{"formula": "formation of the CO⁺/MnCl(CO)4⁻ ion pair in electron collisions with free MnCl(CO)5 molecules", "xc": "B2GP-PLYP-D3(BJ)//ωB97X-D3(BJ)", "remark": "not checked against measurements; spin-contaminated", "reaction threshold energy from thermochemistry at 0 K [eV]": 13.42}
{"formula": "Rh(CH2CHCH2)3/RhAl(110) with mixed Al/Rh termination", "xc": "rev-vdW-DF2", "remark": "this method missed its lab check on binding energies", "harmonic ΔG_ads at 200 °C, 10 Pa [eV]": 0.52, "harmonic ΔG_ads at 300 °C, 10 Pa [eV]": 0.79, "harmonic ΔG_ads at 400 °C, 10 Pa [eV]": 1.06}
{"formula": "the gas-phase dissociative ionization e⁻ + GaMe(NH2) → GaMe⁺ + NH2 + 2 e⁻", "xc": "PBE0-D3(BJ)//ωB97X-D3(BJ)", "remark": "not checked against measurements", "reaction threshold energy from thermochemistry at 0 K [eV]": 9.84}
{"formula": "the gas-phase abstraction Ru(C2H5)Cp(CO)2 + CH3 → Ru(C2H4)Cp(CO)2 + CH4", "xc": "transition-state theory with Eckart tunneling on PBE0-D3(BJ)//ωB97X-D3(BJ)", "remark": "not checked against measurements", "log₁₀ of the second-order rate constant (cm³ molecule⁻¹ s⁻¹) in the infinite-pressure limit at 100 °C": -16.2, "log₁₀ of the second-order rate constant (cm³ molecule⁻¹ s⁻¹) in the infinite-pressure limit at 200 °C": -15.7, "log₁₀ of the second-order rate constant (cm³ molecule⁻¹ s⁻¹) in the infinite-pressure limit at 300 °C": -15.3, "log₁₀ of the second-order rate constant (cm³ molecule⁻¹ s⁻¹) in the infinite-pressure limit at 400 °C": -14.9}
{"formula": "BF/Ir(111) adsorption system", "xc": "rev-vdW-DF2", "q_ads (Bader) [e]": 0.25, "ΔΦ (after minus before adsorption) at one adsorbate per 1.03 nm² [eV]": 0.18, "highest-frequency harmonic mode of the adsorbate [cm-1]": 1269}
{"formula": "B1-phase GaN with Mg occupying 25% and Nb occupying 12.5% of cation sites", "case": "zero external stress, random alloy modelled by one Ga30Mg12Nb6N48 SQS", "xc": "r²SCAN+rVV10", "remark": "this method missed its lab check", "relative energy (wurtzite phase = 0) [meV per formula unit]": 386.8}
{"formula": "amorphous In2O3", "case": "In atom (bonded to 6 O; 3.78 Å from the defect) at an O vacancy holding two H (charge 0; as two H on metals; the missing O was bonded to 4 In; nearest metals In at 2.1 Å, In at 2.4 Å, In at 2.7 Å, In at 2.8 Å and In at 3.5 Å)", "xc": "HSE06 on r²SCAN geometries", "remark": "such values missed their lab check, which had only other elements; a learned potential made the glass; includes a lasting rearrangement of the glass", "indium-115 quadrupolar coupling C_Q [MHz]": 170}
{"formula": "BCl3/monolayer WSe2, freestanding", "case": "associative (non-dissociative) adsorption at 0.66 nm⁻²", "xc": "rev-vdW-DF2//r²SCAN+rVV10", "remark": "not checked against measurements", "E_ad (negative values indicate attraction to the surface) [eV]": -0.34}
{"formula": "amorphous In-Ga-Zn oxide (In:Ga:Zn = 10:1:1)", "case": "O atom (bonded to 4 In; 3.20 Å from the defect) at an O vacancy holding one H (charge +1; as H on metal; the missing O was bonded to 4 In; nearest metals In at 2.2 Å, In at 2.2 Å, In at 2.3 Å, In at 2.3 Å and In at 3.4 Å)", "xc": "r2SCAN", "remark": "such values missed their lab check; a learned potential made the glass", "¹⁷O quadrupole coupling C_Q (eQV_zz/h) [MHz]": 1.88, "asymmetry η_Q of the quadrupole coupling tensor": 0.63}
{"formula": "tantalum-doped 2H-MoS2 (P63/mmc) at a doping level of 7.7×10²⁰ atoms/cm³ (4.17% Mo-site substitution)", "case": "bulk layered compound, periodic impurities in the neutral charge state, lattice vectors from r2SCAN+rVV10 before doping, SOC off", "xc": "LAK on r²SCAN+rVV10 geometries", "remark": "not checked against measurements", "hole–dopant coupling strength (RMS matrix element × cell volume, Δk = 0.66 Å⁻¹, 0.62 eV from the VBM) [eV Å³]": 89}
{"formula": "gas-phase dissociative electron attachment e⁻ + GeCl2(NEtMe) → GeCl2⁻ + NEtMe", "xc": "B2GP-PLYP-D3(BJ)//ωB97X-D3(BJ)", "remark": "not checked against measurements", "reaction threshold energy from thermochemistry at 0 K [eV]": -0.13}
{"formula": "vanadium on Mo's site beside an adatom of H in free-standing monolayer 2H-MoS2", "xc": "rev-vdW-DF2", "remark": "not checked against measurements", "E_bind (neutral pair from neutral constituents, > 0 is attractive) [eV]": 1.55}
{"formula": "amorphous Al2O3 surface with an OH density of 7.2 nm⁻²", "case": "SiH3Cl adsorbed, cell footprint 1.11 nm²", "xc": "transition-state theory on rev-vdW-DF2//r²SCAN+rVV10", "remark": "not checked against measurements; includes a surface proton's move; one patch of a glass that a learned potential made; the slab has a lower form", "Arrhenius activation energy of molecular desorption at 250 °C [eV]": 0.76, "log10 of the rate coefficient for molecular desorption in s⁻¹ at 150 °C": 7.9, "log10 of the rate coefficient for molecular desorption in s⁻¹ at 250 °C": 9.7, "log10 of the rate coefficient for molecular desorption in s⁻¹ at 350 °C": 10.9, "log10 of the rate coefficient for molecular desorption in s⁻¹ at 450 °C": 11.7}
{"formula": "Ruddlesden–Popper (RP) compound Sr4Ti3O10", "case": "(001) film clamped to the lattice of SrRuO3, space group Cmce, the ideal Ruddlesden-Popper cell's axes a ≤ b", "xc": "LDA", "remark": "not checked against measurements; functionals disagree on whether it's polar; its symmetry isn't settled", "P_ionic from formal oxidation states [μC/cm2]": 0.0}
{"formula": "non-crystalline InGaZnO4", "case": "12 O atoms (those within 4 Å of the defect) at an O vacancy (charge +2; the missing O was bonded to 2 In and 1 Zn; nearest metals In at 2.2 Å, Ga at 2.4 Å, Zn at 2.7 Å, Ga at 3.0 Å and In at 3.0 Å)", "xc": "r2SCAN", "remark": "not checked against measurements; a learned potential made the glass; without the cell's charged background, about 0.2 eV higher per unit of positive charge", "average initial-state O 1s BE shift vs. the same atoms in the defect-free cell [eV]": -0.15}
{"formula": "a free-standing (001) film of 6 cation layers cut from polar orthorhombic (Pca21) ZrO2", "case": "polar axis c, 1×2 cell, with 1 × (OH⁻ added on the positive face and H⁺ added on the negative face) per 53 Å² cell", "xc": "PBEsol on r²SCAN+rVV10 geometries", "remark": "not checked against measurements; sensitive to the arrangement of H", "vacuum level difference between the polar faces (positive minus negative) [eV]": 1.15}
{"formula": "β-Si3N4", "case": "P–C defect pair (P_Si–C_N), charge 0, C1 symmetry, local vibrational mode: the highest of 2", "xc": "RPBE at r²SCAN's lattice", "remark": "may lie within the host's longitudinal optical band", "harmonic frequency [cm-1]": 1161}
{"formula": "gaseous ICl2⁻", "case": "singlet, anion of: iodine dichloride", "xc": "ωB97X-D3(BJ)", "harmonic frequency ω_1 (of 4 modes, lowest first) [cm-1]": 111, "harmonic frequency ω_2 (of 4 modes, lowest first) [cm-1]": 112, "harmonic frequency ω_3 (of 4 modes, lowest first) [cm-1]": 233, "harmonic frequency ω_4 (of 4 modes, lowest first) [cm-1]": 272}
{"formula": "gas-phase reaction VO(OtBu)3 → VO(OH)(OtBu)2 + Me2C=CH2", "xc": "PBE0-D3(BJ)", "transition-state imaginary wavenumber (magnitude) [cm-1]": 640, "C-H distance of the breaking bond at the TS [Å]": 1.167, "O-C distance of the breaking bond at the TS [Å]": 2.542, "d_TS(O-H), forming bond [Å]": 1.642}
{"formula": "zinc-blende Ge0.5Si0.5", "case": "La-on-Ge substitution (La_Ge), ordered model, q = -1, La relaxed off-site, interstitial–vacancy-like geometry, without phonon–carrier scattering, n_def = 1×10²⁰ cm⁻³", "xc": "r²SCAN + T-matrix and Boltzmann transport", "remark": "this method missed its lab check on dopants that give free carriers; the real, disordered material conducts heat much less well; rough, as an atom is too loosely held to be harmonic", "average rate of phonon scattering by defects at 0.5 THz from bond-stiffness changes alone [ns⁻¹]": 0.20, "average rate of phonon scattering by defects at 1 THz from bond-stiffness changes alone [ns⁻¹]": 11, "average rate of phonon scattering by defects at 1.5 THz from bond-stiffness changes alone [ns⁻¹]": 71, "average rate of phonon scattering by defects at 2 THz from bond-stiffness changes alone [ns⁻¹]": 180, "average rate of phonon scattering by defects at 3 THz from bond-stiffness changes alone [ns⁻¹]": 160, "average rate of phonon scattering by defects at 4 THz from bond-stiffness changes alone [ns⁻¹]": 140}
{"formula": "a-InGaZnO (In:Ga:Zn = 2:1:2)", "case": "O atom (bonded to 3 In; 3.33 Å from the defect) at interstitial H (charge -1; as a hydroxyl; nearest metals Zn at 2.6 Å, In at 2.7 Å, In at 2.7 Å, Zn at 2.9 Å and In at 2.9 Å)", "xc": "HSE06 on r²SCAN geometries", "remark": "such values missed their lab check; a learned potential made the glass; it may ionize in a larger cell; metals trap two of the electrons, and in HSE06 such forms are almost never as stable as charge +1", "¹⁷O quadrupole coupling C_Q (eQV_zz/h) [MHz]": 3.88}
{"formula": "CH4 adsorption on clean P4_2/mnm SnO2(110)", "case": "associative (non-dissociative) adsorption at 0.78 nm⁻²", "xc": "r²SCAN+rVV10", "remark": "depends on the slab's thickness", "E_ad (negative values indicate attraction to the surface) [eV]": -0.41}
{"formula": "methyl-functionalized amorphous SiO2 (model of SiOCH) with 2.8 Si-CH3/nm² and 1.4 OH/nm²", "case": "reaction O-H* + SnCl4 → O-SnCl3* + HCl, cell footprint 1.45 nm²", "xc": "r²SCAN+rVV10", "remark": "this method missed its lab check on barriers; one patch of a glass that a learned potential made; the slab may have a lower form", "activation energy E_a referenced to the adsorbed state [eV]": 0.79, "ΔE_TS (vs. separated reactants) [eV]": 0.21}
{"formula": "H interstitial near the amorphous HfO2/monolayer MoS2 interface", "case": "host a-HfO2, depth from interface 2: 5.4 Å, bonded neighbors: 1 O at q = +1, 3 Hf at q = -1", "xc": "TASK", "remark": "one site in one model; one charge is only metastable; the same calculation in HSE06 missed its lab check", "trap energy above the valence band of 1L MoS2, +1/-1 transition [eV]": 2.80}
{"formula": "(100)-oriented δ-ZnCl2 surface", "case": "reaction Zn* + 2 Cl* → Zn vacancy + ZnCl2(g) at a top Zn atom (originally bonded to 4 Cl), simulation cell with a 1.82 nm² cross-section parallel to the surface", "xc": "rev-vdW-DF2//r²SCAN+rVV10", "remark": "not checked against measurements", "ΔE_des of the etch product [eV]": 2.22}
{"formula": "the reaction TaCp(CO)4* → Ta(CO)4* + (Cp)* on Si-terminated TaSi2(10-12)", "xc": "r²SCAN+rVV10//rev-vdW-DF2", "remark": "this method puts whole depositions too far uphill; the surface itself rearranges", "ΔE_rxn (species adsorbed separately) [eV]": -0.62}
{"formula": "amorphous In-Ga-Zn oxide (In:Ga:Zn = 2:2:1)", "case": "O atom (bonded to 1 In and 2 Ga at 1.85 to 2.11 Å), defect-free, quenched sample 8", "xc": "r2SCAN", "remark": "such values missed their lab check; a learned potential made the glass", "¹⁷O quadrupole coupling C_Q (eQV_zz/h) [MHz]": 5.15, "asymmetry η_Q of the quadrupole coupling tensor": 0.24}
{"formula": "Ru at the Σ19 (116)[1-10] symmetric tilt grain boundary in bcc Mo", "case": "substituting for Mo, 3.27 solute atoms per nm²", "xc": "r2SCAN", "shortest Ru-Mo contact [Å]": 2.52, "QTAIM (Bader) atomic charge of the Ru solute [e]": -1.03, "normal expansion relative to the clean grain boundary [Å]": -0.13}
{"formula": "Si(100)(2×1) with 0.5 ML OH and 0.5 ML H paired on each dimer, with OH confined to one side of the row", "case": "O atom (in C3H6O2; bonded to H and C) of reacted EtCOOH (inserted into a surface Si-Si bond), adsorbed at a surface density of 0.85 × 10¹⁴ per cm²", "xc": "r²SCAN ΔSCF on r²SCAN+rVV10 geometries", "remark": "not checked against measurements; other products may be lower", "core-level O 1s binding-energy shift (relative to O bonded to H and C in gaseous EtCOOH) [eV]": -2.83, "initial-state part of the O 1s shift (relative to O bonded to H and C in gaseous EtCOOH) [eV]": -0.39, "final-state (screening) part of the O 1s shift (relative to O bonded to H and C in gaseous EtCOOH) [eV]": -2.44}
{"formula": "protolytic elimination of HCl from CrO2Cl2 + HCOOH to form CrO2(HCOO)Cl in the gas phase", "xc": "transition-state theory with Eckart tunneling on PBE0-D3(BJ)//ωB97X-D3(BJ)", "remark": "the same calculation in ωB97M-V missed its lab check on rates", "log₁₀ of the second-order rate constant (cm³ molecule⁻¹ s⁻¹) in the infinite-pressure limit at 100 °C": -23.1, "log₁₀ of the second-order rate constant (cm³ molecule⁻¹ s⁻¹) in the infinite-pressure limit at 200 °C": -21.4, "log₁₀ of the second-order rate constant (cm³ molecule⁻¹ s⁻¹) in the infinite-pressure limit at 300 °C": -20.2, "log₁₀ of the second-order rate constant (cm³ molecule⁻¹ s⁻¹) in the infinite-pressure limit at 400 °C": -19.3}
{"formula": "amorphous In-Zn oxide (In:Zn = 1:3)", "case": "O atom (bonded to 1 In and 2 Zn at 1.88 to 2.12 Å), defect-free, quenched sample 2", "xc": "r²SCAN with semicore states", "remark": "such values missed their lab check; a learned potential made the glass", "¹⁷O quadrupole coupling C_Q (eQV_zz/h) [MHz]": 3.49}
{"formula": "gaseous CCl2Br2", "case": "name: dibromodichloromethane", "xc": "binary-encounter-Bethe (BEB) theory on Hartree-Fock orbitals with an ωB97M-V threshold", "remark": "not checked against measurements", "total electron-impact ionization cross section at 100 eV [Å²]": 14.4, "total electron-impact ionization cross section at 200 eV [Å²]": 11.1, "total electron-impact ionization cross section at 500 eV [Å²]": 6.32, "total electron-impact ionization cross section at 1000 eV [Å²]": 3.78}